Task: estimate the PBEsol result for Sr7Ca3 (space group P-1).
Answer: bulk modulus 14 GPa

Q: What does r2SCAN+rVV10 give for orthorhombic BaAu₂SiSe₄ (space group I222) (remark: doubtful: it includes the strain energy of another functional's geometry)?
A: The energy of formation is -0.84 eV per atom.

Task: estimate the r2SCAN+rVV10+SOC result for Pb_Ge in hexagonal La₁₀Ge₃As₃ (space group P6̄2m) (substituted fraction x = 1/6).
Answer: substitution energy 0.34 eV

Q: What does r²SCAN give for trigonal ScIn₂N₃ (space group P3m1)?
A: The volume is 15.3 Å³ per atom.

Q: What does r²SCAN give for Co substituting for Pd in Y2Pd6B (space group Fm-3m) (1 in 24)?
A: The substitution energy is 1.25 eV.

Q: What does PBEsol give for FeCo8Ni3 (space group P-31m)?
A: The energy of formation is 0.01 eV per atom.

Q: What does r²SCAN give for As_P (4-fold site) in CaBe2Ge2-type ThCo₂P₂ (substituted fraction x = 1/12)?
A: The lattice constant a is 4.043 Å, the lattice constant c is 9.055 Å, the mean distance from the doped site to its 4 nearest neighbours is 2.310 Å and the change in volume per atom is 0.853 %.

Task: estimate the HISS result for a (001)-oriented surface of tetragonal Ir₂NiO₆ (space group P4₂/mnm) (slab thickness = 13.9 Å) (remark: doubtful: it includes the strain energy of another functional's geometry).
Answer: surface energy 1.53 J/m²

Q: What does HSE06 give for the (001) surface of ZrFe4Si2 (space group P42/mnm) (3.7 Å film)?
A: The work function is 4.62 eV.

Task: estimate the PBEsol result for Na_Ca (4-fold site) in orthorhombic CaHfO₃ (space group Cmcm) (substituted fraction x = 1/8).
Answer: substitution energy 4.74 eV

Task: estimate the r²SCAN result for Na_Ca in CaGeO₃ perovskite (space group Pnma) (substituted fraction x = 1/8).
Answer: lattice constant a 5.274 Å, lattice constant b 7.446 Å, lattice constant c 5.260 Å, mean distance from the doped site to its 8 nearest neighbours 2.517 Å and change in volume per atom -0.275 %

Q: What does r²SCAN give for orthorhombic WNi₆Cu₅ (space group Cmmm) (remark: doubtful: the average over energy may be far from the value at the Fermi level itself, and can even change the other way)?
A: The density of states within about 0.4 eV of the Fermi level is 0.606 states/eV per atom.

Task: estimate the MVS result for a two-dimensional crystal of 1T-NbTe₂ (4-layer stack).
Answer: density of states within about 0.2 eV of the Fermi level 0.622 states/eV per atom

Q: What does HSE06 give for S_O (site 5 of 7) in monoclinic LaTi₃O₇ (space group P2₁/m) (substituted fraction x = 1/28)?
A: The substitution energy is 3.77 eV.

Task: estimate the rVV10 result for Li2ThBr6 (space group P-31m).
Answer: energy of formation -1.94 eV per atom

Q: What does PBEsol+DMFT give for the (110) surface of HfPtNiIn (space group F-43m) (4.5 Å film)?
A: The largest lasting moment of a d shell in the paramagnet is 0.049 μB, the largest instantaneous moment of a d shell is 1.005 μB and the mass enhancement of the quasiparticles is 1.075.